Simulation summary

CdMgS2 (R3m, #160); r2SCAN meta-GGA (remark: without LO-TO splitting); ω_max(Γ): 376 cm⁻¹
CuF3 (R-3c, #167), -1.2% (10-10) biaxial strain; r2SCAN meta-GGA (remark: without LO-TO splitting); ω_max(Γ): 588 cm⁻¹
Be2N3P (Cmc2_1, #36); r2SCAN meta-GGA (remark: without LO-TO splitting); ω_max(Γ): 1024 cm⁻¹
CoHfMnRh (F-43m, #216); PET-OMat-S (machine-learned potential) (remark: without LO-TO splitting); ω_max(Γ): 202 cm⁻¹